Computed values

orthorhombic ordered Cd0.25Hg0.75Te [Pmn21, orthorhombic], bismuth on the tellurium site (site 2 of 3), 1 in 16 by HSE06 hybrid DFT (remark: doubtful: the cell isn't fully relaxed) => substitution energy 1.82 eV
YO2 [C2/m], (010) surface, 5.6 Å film by LAK => electron affinity 1.40 eV
HgInTeI [P3m1] by HSE06+D3(BJ) => shear modulus (Hill average) 12.97 GPa, Young's modulus (Hill average) 33.13 GPa, elastic constant C11 49.79 GPa, elastic constant C12 14.39 GPa, elastic constant C13 15.41 GPa, elastic constant C33 35.15 GPa
rhombohedral Ta2Nb5 [R-3m, rhombohedral], (0001) slab, 13.3 Å film by r²SCAN+SOC => density of states within about 0.2 eV of the Fermi level 1.220 states/eV per atom
tetragonal ZrPt7Ge2 [I4/mmm, tetragonal], (100) slab, 8.0 Å film by mBEEF => calculated band gap 0.00 eV
Cu2SnSSe2 [Cmc21], (110) surface, 11.8 Å film by GGA-PBEsol => calculated smallest direct gap 0.219 eV
rhombohedral Ge2Si5C5Sn2 [R3m, rhombohedral], neutral copper interstitial, 42-atom cell by r2SCAN meta-GGA => density of states within about 0.4 eV of the Fermi level 0.106 states/eV per atom
orthorhombic MgZn2S2Se [Imm2, orthorhombic], antimony on the magnesium site, 1 in 9 by ωB97X => calculated gap between filled and empty levels 5.295 eV, net spin moment of the cell 1 μB, largest spin moment on one atom 0.448 μB
tetragonal Ta8CdRh23 [P4/mmm, tetragonal] by r2SCAN meta-GGA => density of states within about 0.4 eV of the Fermi level 0.572 states/eV per atom
HfZrCoAs, film with its surfaces parallel to the (100) planes, about 10 Å thick (on the ordered crystal's own axes) by optPBE-vdW => work function 4.22 eV
monoclinic TiAl6 [C2/m, monoclinic], neutral vacancy on the titanium sublattice, 56-atom cell, Ti-rich by vdW-DF3-opt2 (remark: doubtful: it includes the strain energy of another functional's geometry) => formation energy 1.67 eV
triclinic CaSc2Zr3N6 [P-1, triclinic], bismuth on the zirconium site (site 2 of 2), 1 in 9 by HSE06 hybrid DFT => density of states within about 0.4 eV of the Fermi level 0.160 states/eV per atom
orthorhombic GaAl2As3 [Pmn21, orthorhombic], (100) slab, 4.0 Å film by GGA-PBEsol => ionization energy 5.53 eV
RuNi8 [I4/mmm] by HSE06 hybrid DFT => magnetic moment 0.98 μB per atom
tetragonal ordered Zr0.75Ti0.25Rh [P4/mmm, tetragonal], tantalum on the zirconium site (12-fold site), 1 in 12 by HSE06 hybrid DFT => density of states within about 0.4 eV of the Fermi level 0.628 states/eV per atom
orthorhombic K2TlCl3 [Immm, orthorhombic], (001) slab, 6.7 Å film by GGA-PBEsol => surface energy 0.28 J/m²